Computed values

With r²SCAN on HSE06 geometries, we obtain for Ti on Al's site next to interstitial H in wurtzite AlN [P63mc] (charge +1, spin 1/2, about Cs symmetry, nucleus: Al with 4 N at 1.87 to 1.89 Å, 3.16 Å from the atom with the most spin, mean of 2 alike) (remark: this charge is never the stable one; the isotropic part lacks core polarization) a ²⁷Al Fermi contact coupling A_iso of 13.5 MHz and a ²⁷Al dipolar hyperfine coupling b (A∥ = a_iso + 2b) of 1.04 MHz.
Calculations on a C–Ti defect pair (CO–TiHf) in monoclinic hafnium dioxide [P2₁/c, monoclinic] (charge +1, spin 1/2, on the O site with 3 Hf at a mean 2.08 Å, about C1 symmetry, nucleus: Hf with 6 O at 2.03 to 2.24 Å and 1 C at 2.68 Å, 2.68 Å from the atom with the most spin) with HSE06 hybrid DFT (remark: hardly checked against measurements for such a metal; this charge is never the stable one; the isotropic part lacks core polarization) yield a smallest-magnitude principal value of the ¹⁷⁷Hf hyperfine tensor of 8.98 MHz, an intermediate-magnitude principal value of the ¹⁷⁷Hf hyperfine tensor of 9.13 MHz and a largest-magnitude principal value of the ¹⁷⁷Hf hyperfine tensor of 14.2 MHz.
With LAK on r²SCAN geometries, we obtain for an O atom (bonded to 2 In and 1 Ga; to 3 In and 1 Ga without the defect; 2.85 Å from the defect) at an O vacancy (charge +2; the missing O was bonded to 1 In, 1 Ga and 1 Zn; nearest metals In at 2.2 Å, Ga at 2.5 Å, Zn at 2.7 Å, Zn at 2.7 Å and In at 3.5 Å) in amorphous mixed oxide of indium, gallium and zinc in the atomic proportions 3:2:1 (remark: such values missed their lab check; a learned potential made the glass) a ¹⁷O quadrupole coupling constant (C_Q) of 2.76 MHz.
With HSE06+D3(BJ)//r²SCAN+rVV10, we obtain for Pd_2 supported on non-terminated Si(100) with a p(2×2) buckled-dimer structure (lowest-lying isomer found, unreacted with the support) (remark: the same calculation in r2SCAN+rVV10 missed its lab check; an atom lies within the surface; the intact adatom is only metastable) an energy gain per atom on clustering of isolated adatoms (positive if clustering is favorable) of -0.05 eV and a ΔE for detaching one adatom to infinite separation on the surface of -0.11 eV.
With rev-vdW-DF2 on r²SCAN+rVV10 geometries, we obtain for the reaction B-O + HCl → B-Cl + H-O of one molecule with one B-O bond in borosilicate glass with four B to 15 Si (modelled as Si30B8O72) (at one 1.36 Å bond picked as typical, with the attacked B bonded to 3 O, and the leaving O to 1 B and 1 Si at an angle of 143° to the bond) (remark: not checked against measurements; the glass is a bond-switching model) an initial-state energy (molecule next to the bond) referenced to the free gas and the bare glass of -0.05 eV.
Calculations on a C atom (in a molecule with no bond to the surface; bonded to O and 3 C) of intact adsorbed tBuOH on amorphous SiO₂ surface with OH at an areal density of 4.1 nm⁻² (θ = 0.69 nm⁻²) with r²SCAN ΔSCF on r²SCAN+rVV10 geometries (remark: not checked against measurements; one small patch, and a learned potential made the glass; the surface is metastable, as it has a lower form) yield a core-level C 1s binding-energy shift (relative to C bonded to O and 3 C in gaseous tBuOH) of 0.12 eV, an initial-state part of the C 1s shift (relative to C bonded to O and 3 C in gaseous tBuOH) of 0.87 eV and a final-state (screening) part of the C 1s shift (relative to C bonded to O and 3 C in gaseous tBuOH) of -0.75 eV.
With PBEsol with a finer k-mesh on r²SCAN+rVV10 geometries, we obtain for a tetragonal PbTiO₃(001) thin film (space group P4mm) with iridium (001) top and bottom electrodes shorted together (16 cation planes, TiO₂/PbO terminated (bottom/top), fcc Ir electrodes strained to the film, abrupt monodomain model, P pointing toward the top interface) (remark: the same calculation in HSE06 missed its lab check) an n-type SBH (polarization away from the interface) of 0.55 eV, an electron barrier height for polarization directed toward the interface of 0.82 eV, a p-type SBH (polarization away from the interface) of 1.17 eV and a hole Schottky barrier height with polarization pointing toward the interface of 0.89 eV.
With PBE0-D3(BJ)//ωB97X-D3(BJ), we obtain for the gas-phase dissociative electron attachment e⁻ + TiCl4(NCMe) → TiCl3(NCMe)⁻ (rearranged) + Cl (NCMe: acetonitrile) (remark: not checked against measurements) an Eth (thermochemical, 0 K) of 0.77 eV.
Calculations on the band of the bend of OH bonded to two Al (mixed with the Si-O stretch of O bonded to two Al and Si; the 2nd highest in wavenumber of 3 such; one mode per cell) at the reacting site before the step O-SiMe3* + AlMe3 → O-AlMe2* + SiMe4 (earlier: SiMe3(NMe2) binds at O-H and loses NMe2 as HNMe2) on OH-terminated α-Al₂O₃(0001) with 15.3 bridging OH nm⁻² (cell covering 1.4 square nanometres) with DFT (PBEsol) (remark: not checked against measurements) yield an IIR per cell (E ⊥ surface) of 24 km/mol.
With r²SCAN+rVV10, we obtain for the band of the Ti-Cl stretch of Cl bonded to Ti (one mode per cell) at the reacting site before the step TiCl3* → TiCl2* + Cl* (earlier: TiCl4 dissociates at its bond to Cl) on adsorbate-free Ru(0001) (cell covering 1.0 square nanometres) (remark: not checked against measurements) an IIR per cell (E ⊥ surface) of 31 km/mol.
With optB86b-vdW, we obtain for BP atop S-Mo-Se (bottom to top) MoSSe, AbA Ba stacking (anion positions in capital letters, lowest plane first, strained to remove the lattice mismatch) (remark: not checked against measurements) an energy of the valence band top measured from the vacuum level above of -5.325 eV and a CBM vs. vacuum (top surface) of -4.363 eV.
With r²SCAN on PBEsol geometries, we obtain for randomly placed interstitial F atoms in Ta [Im-3m] (12.0 per 100 lattice sites) (remark: not fully relaxed) an approximate relative contribution of tantalum to the PDOS at EF of 99 % and an approximate relative contribution of fluorine to the PDOS at EF of 1 %.
Calculations on an O atom (bonded to 1 Ga and 3 Zn at 1.87 to 2.06 Å) in amorphous mixed oxide of indium, gallium and zinc in the atomic proportions 1:1:2 (pristine, quenched model 7) with r²SCAN with semicore states (remark: such values missed their lab check; a learned potential made the glass) yield a ¹⁷O quadrupole coupling constant (C_Q) of -2.90 MHz.
With r²SCAN on r²SCAN+rVV10 geometries, we obtain for a surface O atom (bonded to H and 2 Zr, and to Al of the adsorbate; level with the adsorbate-free surface's top heavy atom) beside the adsorbed product of the step O-H* + AlMe2(OiPr) → O-AlMe(OiPr)* + CH4 on hydroxylated m-ZrO₂(001) at a bridging OH coverage of 7.5 nm⁻² (θ = 0.93 nm⁻²) (remark: the product may have lower forms) an O Bader charge (ground state) of -1.39 e and a net Bader charge of the core-ionized oxygen atom, core-hole charge included of -1.04 e.
Calculations on an O atom (bonded to 2 Ga; to 2 Ga and 1 Zn without the defect; 1.55 Å from the defect) at interstitial H (charge -1; as a hydroxyl; nearest metals Ga at 2.3 Å, Ga at 2.4 Å, Ga at 2.4 Å, Zn at 2.7 Å and Ga at 3.1 Å) in non-crystalline Ga-Zn oxide of metal composition Ga:Zn = 5:1 with LAK on r²SCAN geometries (remark: such values missed their lab check; a learned potential made the glass; metals trap two of the electrons; includes a lasting rearrangement of the glass) yield a ¹⁷O quadrupole coupling constant (C_Q) of 3.81 MHz.
With HSE06 hybrid DFT, we obtain for an interstitial H atom near the interface of Al₂O₃ with Al₀.₂₅Ga₀.₇₅N(0001) (5.0 Å into the Al0.25Ga0.75N from interface 2, the N face, (000-1), of Al0.25Ga0.75N against Al2O3, bonded to 1 N at charge +1, bonded to 1 Al + 2 Ga at charge -1) (remark: one site in one model; this method missed its lab check) an effective correlation energy U_eff at charge state 0 of -1.83 eV.